{"compound": "PtS2O8", "space_group": "C2/m", "system": "neutral vacancy on the O sublattice (site 3 of 3), 33-atom supercell, referenced to the pure elements", "method": "MACE-MPA-0+D3(BJ) (machine-learned potential)", "energy of formation [eV]": 2.52}
{"compound": "K2Cd3SnP4", "space_group": "Cm", "system": "(010) face, t_film = 4.3 Å", "method": "optB88-vdW", "E_vac − E_CBM [eV]": 2.60}